Computed values

Formula; Symmetry; System; Theory; Remark; Result
Al; Fm-3m, cubic; one iodine atom captured by a single vacancy, I at a site neighboring 12 Al; r²SCAN; "not checked against measurements; the small cell strains the interstitial, raising its energy"; "binding energy of interstitial I to the vacancy (positive if they attract, without zero-point energy) 4.06 eV; binding energy of interstitial I to the vacancy (positive if they attract, with zero-point energy) 4.06 eV"
IrO2; P42/mnm, tetragonal; bound I–vacancy pair, with the vacancy on the O site,, I coordinated by 4 Ir and 6 O; PBEsol on rescaled r2SCAN geometries; "not checked against measurements; the small cell strains the interstitial, raising its energy"; "binding energy of interstitial I to the vacancy (positive if they attract, without zero-point energy) 4.61 eV; binding energy of interstitial I to the vacancy (positive if they attract, with zero-point energy from r2SCAN) 4.61 eV"